Crystal  Symmetry  Case  Method  Remark  Heat of formation [eV atom⁻¹]  expt.
Ta3Si3C5  Cm  -  revTPSS  doubtful: it includes the strain energy of another functional's geometry  -0.04  -
BiSb3Se4Te2  Pm  sheet, 1 layer  PET-OMAD-S+D3(BJ) (machine-learned potential)  -  -0.08  -
monoclinic ordered Mg0.6Zn0.4O  No. 12  -  GGA-PBE  -  -2.16  -
chalcopyrite MgSiAs2  I-42d  -  SevenNet-l3i5 (machine-learned potential)  -  -0.31  -
monoclinic HfTi2N3 (hafnium titanium nitride)  No. 10  -  GGA-PBE  -  -1.80  -
orthorhombic GeS  -  -  GGA-PBE  doubtful: it includes the strain energy of another functional's geometry  -0.27  formation enthalpy = -69 kJ/mol, or -0.358 eV/atom (orthorhombic)
triclinic Mg2AgLi3C4O12  No. 1  -  r2SCAN+rVV10  doubtful: it includes the strain energy of another functional's geometry  -1.97  -
Sc3Al2InN6  Cm  -  vdW-DF-cx  doubtful: it includes the strain energy of another functional's geometry  -1.61  -